Computed values

At the PET-OMat-S (machine-learned potential) level, SrPdCuAsSb(100) surface in P4/nmm (6.8 Å film) shows a γ_surf of 0.58 J m⁻².

At the DFT (PBEsol) level, VAgAl2(110) surface in P4/mmm (7.8 Å film) shows a γ_surf of 1.63 J m⁻².

At the HISS level, LaGe(100) surface in Cmcm (11.3 Å film) (remark: doubtful: it includes the strain energy of another functional's geometry) shows a γ_surf of 1.36 J m⁻².

According to r2SCAN meta-GGA, the (101) surface of BaCo2N2 in I4/mcm (10.0 Å film) has a γ_surf of 1.13 J m⁻².

At the PET-OMat-S (machine-learned potential) level, Rh5Ni4(101) surface in I4/mmm (9.9 Å film) shows a γ_surf of 2.12 J m⁻².

At the r²SCAN+rVV10 level, MgMn2F6(0001) surface in R-3 (10.1 Å film) shows a γ_surf of 0.20 J m⁻².

At the DFT (PBEsol) level, Hf2Si(10-10) surface in P-62m (18.8 Å film) shows a γ_surf of 2.36 J m⁻².

According to HSE06 hybrid DFT, Y2BiTe(11-20) surface in R-3m (6.6 Å film) (remark: doubtful: it includes the strain energy of another functional's geometry) has a γ_surf of 0.88 J m⁻².

At the HSE06 hybrid DFT level, Hf2RuGe2(100) surface in P4/mbm (6.4 Å film) (remark: doubtful: it includes the strain energy of another functional's geometry) shows a γ_surf of 2.13 J m⁻².

At the PET-MAD-S 1.6 (machine-learned potential) level, the (101) surface of Y5CuGa4 in P4/mmm (13.7 Å film) shows a γ_surf of 1.22 J m⁻².

According to BEEF-vdW, FeRhAl2(110) surface in P4/mmm (6.2 Å film) (remark: doubtful: it includes the strain energy of another functional's geometry) has a γ_surf of 2.13 J m⁻².

At the r2SCAN meta-GGA level, CrNi5(101) surface in P4/mmm (9.5 Å film) (remark: doubtful: the cells may be in different spin or electronic states, so their differences needn't come from the stated change) shows a γ_surf of 2.44 J m⁻².